Within HSE06, hexagonal KSrBiF6 (P-6, No. 174) is found to have a ΔH_f of -3.1 eV/atom.
Within r2SCAN, hexagonal KSn2As2 (P63/mmc, No. 194) is found to have a density of 4.95 g cm⁻³, an energy relative to competing phases of 19 meV atom⁻¹, an atomisation energy per atom of 2.97 eV/atom and a Fermi-level density of states of 0.33 per eV per atom.